| Crystal | Symmetry | Case | Method | Remark | Result |
|---|---|---|---|---|---|
| F6 Ge1 K2 Mn1 | R-3 | (10-10) slab, slab thickness = 5.2 Å | PBEsol+U | - | largest spin moment on one atom 4.661 μB |
| C2 F1 Sc4 | R-3m | (11-20) slab, slab thickness = 4.9 Å | HSE06 hybrid DFT | - | density of states within about 0.2 eV of the Fermi level 0.329 states/eV per atom |
| ordered IrAsTe0.5Se0.5 | P2_1 | - | AM05 | doubtful: it includes the strain energy of another functional's geometry | energy of mixing from IrAsTe and IrAsSe in the P213 structure 27.00 meV/atom |
| CaLa2Te3 | P-3m1 | (10-10) surface, 3.9 Å film | v2-sregTM | - | density of states within about 0.2 eV of the Fermi level 1.182 states/eV per atom |
| AcFBrI | R3m | - | rVV10 | - | calculated band gap 3.32 eV |
| ordered PtSSe0.5Te0.5 | P2/m | neutral Va_Te, simulation box of 24 atoms | optB88-vdW | - | density of states within about 0.4 eV of the Fermi level 0.268 states/eV per atom |
| B4 Ta3 | Immm | Ru_Ta (7-fold site), 1-in-15 replacement | HSE06 hybrid DFT | - | substitution energy 1.73 eV |
| Te8 Ti1 W1 Zr2 | C2/m | - | HSE06 hybrid DFT | - | calculated band gap 0.00 eV |